| Compound | Space group | System | Functional | Calculated band gap E<sub>g</sub> [eV] |
|---|---|---|---|---|
| (100) CdHg<sub>4</sub>Se<sub>4</sub>Te surface | I-4m2 | t<sub>film</sub> = 4.4 Å | HSE06 | 1.8 |